KNbO3 [Pm-3m] was studied in PBEsol (remark: doubtful: it includes the strain energy of another functional's geometry), where its energy relative to the R3m structure equals 3.12 meV/atom.
Within PET-OMat-S (machine-learned potential), B1 silicon carbide is found to have an energy relative to the R3m structure of 753.0 meV/atom.
Within WC, cubic SrTiO3 [Pm-3m] (remark: doubtful: it includes the strain energy of another functional's geometry) is found to have an energy relative to the R3m structure of -2.53 meV/atom.
SiSn [Pm-3m, no. 221] was studied in PET-MAD-S 1.6 (machine-learned potential), where its energy relative to the R3m structure equals 474.2 meV/atom.
cubic BTO was studied in MACE-MPA-0 (machine-learned potential), where its energy relative to the R3m structure equals 12.97 meV/atom.
Within MACE-MPA-0 (machine-learned potential), boron nitride [P63/mmc, no. 194] (remark: doubtful: it includes the strain energy of another functional's geometry) is found to have an energy relative to the R3m structure of 2.37 meV/atom.
Within PW91, cubic germanium monotelluride is found to have an energy relative to the R3m structure of 21.44 meV/atom.
ZnMg3O4 [Pm-3m, no. 221] was studied in AM05 (remark: doubtful: it includes the strain energy of another functional's geometry), where its energy relative to the R3m structure equals -66.22 meV/atom.
Within MACE-MPA-0+D3(BJ) (machine-learned potential), ZnCdS2 [P3m1, no. 156] is found to have an energy relative to the R3m structure of -0.44 meV/atom.
Bi2CaO4 [Fd-3m, no. 227] was studied in PBE, where its energy relative to the R3m structure equals 32.63 meV/atom.
monoclinic indium monoselenide [C2/m, no. 12] was studied in optB86b-vdW, where its energy relative to the R3m structure equals 1.66 meV/atom.
Cd2SeTe [P3m1, no. 156] was studied in r2SCAN+rVV10 (remark: doubtful: it includes the strain energy of another functional's geometry), where its energy relative to the R3m structure equals 1.47 meV/atom.
CdMgTe2 [P-4m2, no. 115] was studied in PBEsol, where its energy relative to the R3m structure equals 1.20 meV/atom.
Within PBE, wurtzite zinc sulphide [P63mc, no. 186] (starting from the wurtzite structure) is found to have an energy relative to the R3m structure of 1.97 meV/atom.
Within PBEsol, PZT 50/50 [P4mm, no. 99] (remark: doubtful: it includes the strain energy of another functional's geometry) is found to have an energy relative to the R3m structure of -2.43 meV/atom.
Within SCAN, normal spinel magnesium aluminum oxide (remark: doubtful: it includes the strain energy of another functional's geometry) is found to have an energy relative to the R3m structure of -46.96 meV/atom.
Within PBE+D3(BJ), bismuth phosphide [P63mc, no. 186] is found to have an energy relative to the R3m structure of 217.8 meV/atom.
inverse spinel magnesium gallate [Imma, no. 74] was studied in SevenNet-l3i5 (machine-learned potential), where its energy relative to the R3m structure equals -22.88 meV/atom.
Within revPBE, BiAs [P63/mmc] is found to have an energy relative to the R3m structure of 118.6 meV/atom.
Within r2SCAN, ZnMgO2 [R-3m, no. 166] (remark: doubtful: it includes the strain energy of another functional's geometry) is found to have an energy relative to the R3m structure of -25.81 meV/atom.
3R-cuprous aluminate was studied in rigid-ion Morse (force field), where its energy relative to the R3m structure equals 51.69 meV/atom.